Computed values

When a (001) film of NiSi (about 8 Å thick, with Pd for the outermost Ni) is calculated with GGA-PBEsol, the N(E) within ~0.2 eV of E_F is 0.420 states/eV per atom. We ran BEEF-vdW on the Sc2BiTe(11-20) surface (R-3m) (film 6.2 angstroms in thickness) and found that its N(E) within ~0.2 eV of E_F is 0.633 states/eV per atom. When the Ti2TaBi(1 1 0) surface (P4/mmm) (film 9.8 angstroms in thickness) is calculated with HISS, the N(E) within ~0.2 eV of E_F is 0.428 states/eV per atom. When YNiGe3 (Cmmm) is calculated with r²SCAN, the N(E) within ~0.2 eV of E_F is 0.263 states/eV per atom.